Calculations on an O atom (neighbours Ga at 1.85 Å (which has 3 O), In at 2.15 Å (5 O), In at 2.32 Å (5 O), In at 2.34 Å (5 O); 2.86 Å from the defect) at an O vacancy holding one H (charge 0; as H on metal; the missing O was bonded to 2 In and 2 Zn; nearest metals Zn at 1.8 Å, In at 2.1 Å, Zn at 2.5 Å, In at 2.5 Å and Zn at 3.7 Å) in amorphous In-Ga-Zn oxide (In:Ga:Zn = 3:1:1) with LAK on r2SCAN geometries (remark: a learned potential made the glass; it may ionize in a larger cell; this form is never the stable one in HSE06) yield a site-projected s spin magnetisation (PAW sphere) of 0.007 electrons and a p contribution to the atom's net spin in its projector augmented-wave (PAW) sphere of 0.045 electrons.
Calculations on an O atom (bonded to 2 In and 2 Ga; 3.83 Å from the defect) at an O vacancy (charge +2; the missing O was bonded to 1 In and 2 Ga; nearest metals In at 2.2 Å, Ga at 2.4 Å, Ga at 3.2 Å, In at 3.7 Å and Ga at 3.8 Å) in amorphous InGaZnO_x (In/Ga/Zn molar ratio 3/2/1) with HSE06 on r2SCAN geometries (remark: such values missed their lab check; a learned potential made the glass) yield a ¹⁷O QCC (C_Q) of 3.31 MHz.
With optB88-vdW//rev-vdW-DF2, we obtain for transfer of an H atom from adsorbed Mo((CH<sub>3</sub>)<sub>3</sub>CN)2(N(CH<sub>3</sub>)<sub>2</sub>)2 to the Mo(321) surface, giving Mo(CH<sub>3</sub>C(CH<sub>2</sub>)(CH<sub>3</sub>)N)((CH<sub>3</sub>)<sub>3</sub>CN)(N(CH<sub>3</sub>)<sub>2</sub>)2* + H*, with 7.8 O atoms per nm² already adsorbed (periodic surface cell of 1.67 square nanometres) (remark: the same calculation in rev-vdW-DF2 missed its lab check on clean surfaces' barriers; the layer rearranges into a higher form than its reference, and a lower one may exist) an E<sub>TS</sub> relative to the gas-phase reactant of -2.10 eV and a change in apparent activation energy relative to the clean surface, both measured from the gas phase of 1.95 eV.
Calculations on the gas-phase protolysis SiH(N(CH3)2)3 + HI → SiI(N(CH3)2)3 + H2 with PW6B95-D3(BJ)//ωB97X-D3(BJ) yield a ΔH<sub>rxn</sub> at 298 K of -95.4 kJ mol⁻¹.
Calculations on C on B's site next to C on N's site in h-BN (space group P63/mmc) (at the measured lattice, charge +1, spin 1/2, about C2v symmetry, nucleus: B with 3 N at 1.43 to 1.48 Å, 3.78 Å from the atom with the most spin, mean of 2 alike) with hybrid DFT (HSE06) (remark: in a test radical the isotropic part was over 25% off the all-electron value) yield an isotropic ¹¹B hyperfine coupling constant of -3.79 MHz and a ¹¹B anisotropic hyperfine constant b (A∥ = a + 2b) of 0.62 MHz.
Calculations on the reaction Ir(acac)(CO)2* → Ir(CH3C(O)CC(CH3)O)(CO)2* + H* on Ir(211) precovered with 7.7 NH per nm² (1.82 nm² cell, acac: acetylacetonate) with RPBE//rev-vdW-DF2 (remark: it may split as it lands; the barrier may be far too high, as the path may not begin at the reactant's lowest pose; the reactant is unbound in this method, so this means little) yield a transition-state energy relative to the adsorbed reactant of 0.73 eV.
Calculations on an unsupported (110) film with a thickness of 1.19 nm, made of ScAl (space group No. 221) (5 atomic layers thick, [001] transport direction, T = 300 K) with DFT (r2SCAN) (remark: not checked against measurements) yield a ballistic electrical conductance per unit transverse length of 6.22 G₀/nm, a ballistic Landauer conductance per cross-sectional area G/A of 0.404 ×10¹⁵ S/m², a ratio of ballistic conductance per cross-sectional area to that of the bulk of 1.06 and a relative conductivity σ/σ<sub>bulk</sub> (constant-τ approximation, same τ for both) of 0.909.
With r2SCAN molecular dynamics, we obtain for the recoil ejection of Cl from the surface of rearranged form of amorphous SiO2 with OH, then modified (OH replaced by Cl: 0.7 per nm²) (kick along the outward normal to the Cl atom, which has 1 Cl-Si bond to the surface and lies 0.81 Å below the highest atom, 1.45 nm² cell at 0 K) (remark: not checked against measurements; a learned potential made the glass) an estimated outward kinetic energy of the ejected Cl atom after a recoil of 6.207 eV of 0.01 eV, an estimated outward kinetic energy of the ejected Cl atom after a recoil of 6.548 eV of 0.33 eV and an estimated outward kinetic energy of the ejected Cl atom after a recoil of 7.335 eV of 1.23 eV.
With DFT (PBEsol), we obtain for antipolar orthorhombic (Pbca) ZrO2 with Sr on 6.25% of the cation sites and Nb on 12.5% of the cation sites (stress-free, one quasi-random Zr26Nb4Sr2O64 cell) (remark: not checked against measurements) a smallest pseudocubic lattice constant of 5.034 angstrom, a middle pseudocubic lattice parameter of 5.088 angstrom and a length of the longest pseudocubic cell edge of 5.260 angstrom.
With hybrid DFT (HSE06), we obtain for C on Al's site next to Y on Al's site in α-Al2O3 (space group R-3c) (charge +2, spin 1/2, about C1 symmetry, nucleus: O with 2 Al at 1.76 to 1.81 Å and 1 Y at 2.02 Å, 2.39 Å from the atom with the most spin) a l = 1 component of the spin population in the atom's PAW sphere of 0.059 electrons.
Calculations on a C atom (in C10H10La; bonded to H, 2 C and La; one of 10 alike) of reacted LaCp3 (split into C10H10La (on Cu) and C5H5 (on Cu)) on bare Cu(111) (coverage 1.14 per nm²) with r2SCAN ΔSCF on r2SCAN+rVV10 geometries (remark: its lab check passed, but had no case like this; other products may be lower; a charge-transfer final state, so the main line may lie higher) yield a C 1s binding energy (referenced to the Fermi level, calibrated to one measured line) of 284.64 eV.
Calculations on an In atom (bonded to 5 O; 3.03 Å from the defect) at interstitial H (charge -1; as a hydroxyl; nearest metals Zn at 2.3 Å, In at 2.6 Å, In at 2.6 Å, Zn at 2.9 Å and In at 3.0 Å) in amorphous InGaZnO_x (In/Ga/Zn molar ratio 4/1/1) with DFT (r2SCAN) (remark: such values missed their lab check, which had only other elements; a learned potential made the glass; it may ionize in a larger cell; metals trap two of the electrons, and in HSE06 such forms are almost never as stable as charge +1) yield a ¹¹⁵In quadrupole coupling C_Q (eQV_zz/h) of 412 MHz and an asymmetry parameter η of the electric field gradient tensor of 0.24.
Calculations on the reactant complex of the gas-phase oxidative addition RhCp + PH3 → RhH(PH2)Cp (triplet) with ωB97X-D3(BJ) yield a P-H internuclear distance for the bond broken in going from reactants to products of 1.41 angstrom, a Mayer bond order of the P–H bond broken in the reaction of 0.94, a Rh-P bond distance (bond that forms during the reaction) of 2.25 angstrom, a MBO of the Rh–P bond that forms in the reaction of 0.87, a Rh-H bond distance (bond that forms during the reaction) of 3.14 angstrom and a MBO of the Rh–H bond that forms in the reaction of 0.00.
With LDA + Kubo-Greenwood on PBEsol geometries, we obtain for randomly placed Si vacancies in TiSi (space group Pnma) (12.0 per 100 lattice sites, or 24% of the Si sites, begun with parallel moments, atoms at rest, averaged over directions) (remark: may be somewhat high, as the method gives the perfect crystal a resistivity too; the host has few or slow carriers, so it may be off severalfold; the lattice partly rebuilt itself on relaxing; a cell changed shape, which a film might not allow; not fully relaxed; relaxed without spin) a spin-up residual resistivity (spin parallel to the initial moments) of 360 μΩ cm and a spin-down residual resistivity (spin antiparallel to the initial moments) of 360 μΩ cm.
With HSE06-D3(BJ)//r2SCAN+rVV10, we obtain for the reaction As (adatom) + P (top layer) → As (top layer) + P (adatom) (an adatom's exchange into the top layer) on clean GaP(110) (1.25 nm² cell) (remark: not checked against measurements) an activation energy of 0.89 eV and a ΔE‡_rev of 0.56 eV.
With ωB97X-D3(BJ), we obtain for the transition state of the gas-phase addition W((CH3)3CN)2(N(CH3)2)2 + HCl → W((CH3)3CNH)((CH3)3CN)(N(CH3)2)2Cl (reaction path with 2S+1 = 1) a modulus of the imaginary frequency ω‡ of 729 cm⁻¹ and a net Hirshfeld charge on the first reactant moiety of 0.23 e.
With hybrid DFT (HSE06), we obtain for H interstitial in amorphous In-Nb-O (In:Nb = 5:1) (E<sub>F</sub> at the CBM, referenced to ½H<sub>2</sub>) (remark: a learned potential made the glass; not checked against measurements; single trapped electrons weren't searched, and may be lower in hybrids) a standard deviation of the defect formation energy across sites (q = +1) of 0.23 eV and a site-to-site standard deviation of the defect formation energy (q = -1, hydride only for q = -1) of 0.25 eV.
Calculations on a C atom (in CH3O3S; bonded to 3 H and S) of reacted MeSO3H (split into CH3O3S (on Cu) and H (on O)) on bare (111) face of Cu<sub>2</sub>O (coverage 0.81 × 10¹⁴ cm⁻²) with r2SCAN ΔSCF on r2SCAN+rVV10 geometries (remark: its lab check passed, but had no case like this; another termination may be more stable; the surface is metastable, as it has a lower form; includes a rearrangement of the slab; other products may be lower; less sure, as electrons probably drifted into a level that the hole pulls down) yield a C 1s BE (vs. E<sub>vac</sub> of the adsorbate-free surface, one-point calibration to experiment) of 290.92 eV.
With DFT (r2SCAN), we obtain for a Zn atom (bonded to 4 O; to 5 O without the defect; 3.47 Å from the defect) at interstitial H (charge -1; as H on metal; nearest metals Ga at 1.6 Å, Ga at 1.9 Å, Zn at 3.1 Å, In at 3.1 Å and Ga at 3.4 Å) in amorphous InGaZnO_x (In/Ga/Zn molar ratio 2/1/2) (remark: not checked against measurements; a learned potential made the glass; usually not the lowest form at this charge; includes a lasting rearrangement of the glass; without the cell's charged background, about 0.2 eV higher per unit of positive charge; with the core hole its sign may differ) a Zn 1s binding energy shift without final-state effects, relative to the Zn average in the defect-free film of -0.53 eV and an initial-state Zn 1s core-level binding energy shift relative to the same atom in the defect-free structure of 0.01 eV.
With DFT (r2SCAN), we obtain for GaSb (space group No. 216) (under uniaxial strain perpendicular to (100), in-plane lattice parameters fixed) a length of the most stretched Ga–Sb bond at 0% tensile strain of 2.657 angstrom, a length of the most stretched Ga–Sb bond at 1.2% tensile strain of 2.667 angstrom, a length of the most stretched Ga–Sb bond at 3% tensile strain of 2.683 angstrom, a length of the most stretched Ga–Sb bond at 6% tensile strain of 2.711 angstrom, a length of the most stretched Ga–Sb bond at 9% tensile strain of 2.739 angstrom and a length of the most stretched Ga–Sb bond at 12% tensile strain of 2.767 angstrom.
With DD-PBE0 on HSE06 geometries, we obtain for Mg at the In position neighboring a vacant P site in zinc-blende InP (charge +1, spin 1/2, about C3v symmetry, nucleus: P with 4 In at 2.55 to 2.56 Å, 6.31 Å from the atom with the most spin, mean of 6 alike) (remark: this charge is never the stable one) a Voronoi spin population of the atom of 0.004 electrons.
With r2SCAN+rVV10, we obtain for the etch step (*Si)SiCl3 + Br(g) → *Si• + SiBrCl3(g) (Br• breaking the last Si-Si back bond; once the site has reacted with 2 Cl2) on Si(100)-(2×1), with one Cl on each dimer atom (1.18 nm² cell) (remark: not checked against measurements; includes the strain of a crowded layer; its electronic state is in doubt) an energy of the desorbed gaseous product relative to its adsorbed state of 0.32 eV.
Calculations on F transfer to the surface (MoF<sub>6</sub>* → MoF<sub>5</sub>* + F*) on the Si-terminated Mo<sub>3</sub>Si(110) slab with a preadsorbed I layer of 5.2 atoms nm⁻² (periodic surface cell of 1.35 square nanometres) with harmonic transition-state theory on rev-vdW-DF2 (remark: this method missed its lab check on clean surfaces' barriers; any barrier to entering the layer is left out; may be too fast, as any rise to the separated fragments isn't counted) yield a log10 of the reactive sticking probability at 300 °C, assuming no blocking by the layer of 0.0.
With DFT (r2SCAN), we obtain for a Ga atom (bonded to 4 O and 1 H; to 5 O without the defect; 1.74 Å from the defect) at an O vacancy holding one H (charge +1; as H on metal; the missing O was bonded to 3 Ga; nearest metals Ga at 1.7 Å, Ga at 1.9 Å, Ga at 2.2 Å, In at 3.2 Å and Ga at 3.7 Å) in amorphous oxide of In and Ga in the atomic ratio 1:2 (remark: such values missed their lab check; a learned potential made the glass; includes a lasting rearrangement of the glass; the sign means little, as η is near 1) a ⁷¹Ga quadrupolar coupling constant C_Q of 15.1 MHz and an asymmetry parameter η of the electric field gradient tensor of 0.95.